Simulation summary

At the AM05 level, YAlO3 [#74] (uniaxial ε_[001] = +1.5%, ε⊥ = 0) shows a computed smallest direct gap of 4.277 eV.
At the PET-MAD-S 1.6 (machine-learned potential) level, rock-salt SnTe [#225] shows a longitudinal speed of sound in a polycrystal of 3.210 km/s, a transverse speed of sound in a polycrystal of 1.788 km/s and an elastic Debye temperature of 185.7 K. In the lab, SnTe (Fm-3m) shows a longitudinal speed of sound of 3005 m/s, a transverse speed of sound of 1838 m/s and a Debye temperature of 170.5 K (NaCl structure, from elastic constants, from room-temperature elastic constants).
At the PBEsol level, an ultrathin sheet of NiBr2 (in-plane uniaxial ε = -1%, ⊥ shortest lattice translation) shows a largest spin moment on one atom of 1.332 μB, an energy relative to the unstrained cell of 0.654 meV/atom and a uniaxial stress, positive in tension of -0.492 N/m.
At the PET-OMat-S (machine-learned potential) level, Si3C2Ge [#156] shows a bulk modulus of 134 GPa.
At the PBEsol level, Ta3Nb2C5 [#12] (-1% isotropic strain within the (001) plane) shows a lattice constant a of 10.33 Å, a lattice constant b of 3.110 Å, a lattice constant c of 7.733 Å, a density of 12.10 g/cm³, a mean distance to the nearest neighbour of 2.201 Å and a shortest distance from Ta to its first shell of neighbours of 2.196 Å.
According to optB86b-vdW, Fe3SnGe [#160] has a density of states within about 0.2 eV of the Fermi level of 0.609 states/eV per atom, a spin polarisation near the Fermi level of 8.09 % and a largest spin moment on one atom of 2.077 μB.
According to r²SCAN+rVV10, alpha-Cr2O3 (-1% isotropic strain within the (10-10) plane) has a largest spin moment on one atom of 2.786 μB. Measurements on unstrained Cr2O3 (corundum, R-3c) find an ordered moment of 2.76 μB (for Cr).
According to r²SCAN, Nb6AlSiC4 [#187] (+3% shear, axes [11-20] and [1-100]) has a density of states within about 0.4 eV of the Fermi level of 0.360 states/eV per atom, an energy relative to the unstrained cell of 4.453 meV/atom and a shear stress of 3.563 GPa.
According to LDA, InScN2 [#156] has an elastic constant C33 of 160.2 GPa, an elastic constant C44 of 50.02 GPa, a Poisson's ratio (Hill average) of 0.355, a longitudinal speed of sound in a polycrystal of 6.248 km/s, a transverse speed of sound in a polycrystal of 2.965 km/s and an elastic Debye temperature of 408.2 K.
According to PBE, AlBN2 [#8] ((001)-plane biaxial strain: +1%, cell clamped out of plane) has a mean distance to the nearest neighbour of 1.598 Å, a shortest distance from Al to its first shell of neighbours of 1.872 Å and a longest distance from Al to its first shell of neighbours of 2.173 Å.
According to MS2, Ge3Si3N8 [#6] has a computed band gap of 3.64 eV.
At the r²SCAN level, vacancy-ordered double perovskite Rb2SnBr6 [Fm-3m] shows a computed smallest direct gap of 1.679 eV.
According to PBE, rhombohedral Sb (uniaxial [0001] strain of +1.5%) has an energy relative to the unstrained cell of 0.605 meV/atom and a uniaxial stress, positive in tension of 0.413 GPa.
According to PET-OMat-S (machine-learned potential), PdPtNi2 [#166] has a bulk modulus of 197 GPa.
According to EAM (force field), AuNi2 [Immm] (remark: without LO-TO splitting) has a highest zone-center phonon frequency of 226 cm-1.
According to SevenNet-l3i5 (machine-learned potential), In2GaAlO6 [#187] (under 9 GPa) has a lowest optical phonon at the zone centre (negative if imaginary) of 88.28 cm⁻¹.
According to PBEsol, HfZr3TiN5 [#8] has a lattice constant a of 10.50 Å, a lattice constant b of 3.173 Å, a lattice constant c of 7.765 Å, a density of 8.409 g/cm³, a mean distance to the nearest neighbour of 2.206 Å and a β of the conventional cell of 119.5 °.
According to PBE, MgLa4Co [#216] has a formation energy of -0.12 eV/atom.
According to PBE, a sheet of CdCl2 (+3% uniaxial strain in its plane, at right angles to a shortest lattice vector) has an ionization energy of 8.01 eV.
According to PBE, Hf2SnSiO8 [#119] (-1.5% isotropic strain within the (001) plane) has a volume of 11.9 Å³/atom.
At the SevenNet-l3i5 (machine-learned potential) level, YNbCoAu [Amm2] (+1.5% uniaxial strain along [001]) shows a volume of 19.2 Å³/atom.
At the PET-OMAD-S (machine-learned potential) level, PtTaRu2 [#225] shows a lowest optical phonon at the zone centre (negative if imaginary) of 112.2 cm⁻¹.
At the HSEsol level, a sheet of NaSbSeTe (-2.4% uniaxial strain along a shortest lattice vector) shows an ionization energy of 4.59 eV.
At the GFN1-xTB (tight binding) level, SiGe [#166] shows a volume of 23.2 Å³/atom.